Simulation summary

formation of cyclo[C(CH₂CH₃)CH₂CH₂CH₂CH₂]* and H* from cyclo[CH(CH₂CH₃)CH₂CH₂CH₂CH₂]* on the Ru(101̄5) facet by rev-vdW-DF2 (remark: this method missed its lab check) → transition-state energy relative to the adsorbed reactant 0.42 eV, Ea,app (from the gas-phase reactant) -0.64 eV
carbon-depositing step CCHCHCC* → CHCHCC* + C* on mixed aluminum/iridium-terminated IrAl(110) by RPBE//rev-vdW-DF2 (remark: the barrier may be too low, as DFT didn't follow the whole path) → transition-state energy relative to the adsorbed reactant 1.80 eV
loss of one H atom from adsorbed CH₃C(O)CHC(CH)O to the surface, forming CH₃C(O)CHC(C)O* and H*, on Si-terminated CoSi₂(111) by optB88-vdW//rev-vdW-DF2 (remark: the same calculation in rev-vdW-DF2 missed its lab check; the surface itself rearranges) → transition-state energy relative to the adsorbed reactant 0.96 eV
the reaction SiH2Cl2* → SiHCl2* + H* on Mo(110) by optB88-vdW//rev-vdW-DF2 (remark: the same calculation in rev-vdW-DF2 missed its lab check; it probably has a faster way to split; further bonds break past the saddle) → transition-state energy relative to the adsorbed reactant 0.02 eV, Ea,app (from the gas-phase reactant) -2.41 eV
reaction Rh(EtCp)(chd)* → Rh(cyclo[CH2CHCHCHCHCH])(EtCp)* + H* on Rh(111), chd: 1,3-cyclohexadiene by RPBE//rev-vdW-DF2 (remark: the reactant is unbound in this method, so this means little) → transition-state energy relative to the adsorbed reactant 0.61 eV
the reaction Al(N(CH3)2)2(CH3)* → Al(N(CH3)2)(CH3)* + N(CH3)2* on Al-terminated Al3Ta(110) by optB88-vdW//rev-vdW-DF2 (remark: the same calculation in rev-vdW-DF2 missed its lab check) → transition-state energy relative to the adsorbed reactant 0.88 eV, Ea,app (from the gas-phase reactant) -2.02 eV
the reaction SiHCl* → SiCl* + H* on Cu(111) by optB88-vdW//rev-vdW-DF2 (remark: the same calculation in rev-vdW-DF2 missed its lab check) → transition-state energy relative to the adsorbed reactant 0.31 eV
Al–H bond cleavage AlH* → Al* + H* on the Al/Sc-terminated (111) face of Al₃Sc by RPBE//rev-vdW-DF2 → transition-state energy relative to the adsorbed reactant 0.42 eV
decomposition of adsorbed Ti(NH₂)(HI)I₃ to adsorbed Ti(NH₂)I₃ and adsorbed HI on N/Ti-terminated TiN(100) by rev-vdW-DF2 (remark: this method missed its lab check; a pose with a barely broken bond is lower; the path may rise further; only an estimate, as no saddle converged) → transition-state energy relative to the adsorbed reactant 0.00 eV
loss of one Cl atom from adsorbed MoCl₂ to the surface, forming MoCl* and Cl*, on Si-terminated MoSi₂(112) in the tetragonal phase by rev-vdW-DF2 (remark: this method missed its lab check) → transition-state energy relative to the adsorbed reactant 0.70 eV
reaction Ir(EtCp)(cod)* → Ir(EtCp)* + cod* on Ir(211), cod: 1,5-cyclooctadiene by RPBE//rev-vdW-DF2 (remark: the barrier may be far too high, as the path may not begin at the reactant's lowest pose; the saddle is mainly another motion than the bond's breaking) → transition-state energy relative to the adsorbed reactant 2.24 eV, Ea,app (from the gas-phase reactant) 1.63 eV
the reaction (EtCp)* → cyclo[C(CHCH3)CHCHCHCH]* + H* on Al-terminated RuAl(100) by RPBE//rev-vdW-DF2 → transition-state energy relative to the adsorbed reactant 1.28 eV